When Ba3Bi3LiO12Sr (space group No. 166) is calculated with optB88-vdW (remark: doubtful: it includes the strain energy of another functional's geometry), the enthalpy of mixing ΔH_mix from the Im-3m end members LiBa4Bi3O12 and LiSr4Bi3O12 is 0.738 meV/atom.